First-principles data

Q: What does LAK on r2SCAN geometries give for a Ga atom (bonded to 4 O; 1.91 Å from the defect) at an O vacancy (charge +2; the missing O was bonded to 2 In and 1 Ga; nearest metals Ga at 1.9 Å, In at 2.4 Å, In at 2.6 Å, Ga at 3.5 Å and Ga at 3.5 Å) in amorphous InGaZnO4 (cooled at 270 K/ps) (remark: such values missed their lab check; a learned potential made the glass)?
A: The quadrupole coupling C_Q of ⁷¹Ga is 35.8 MHz.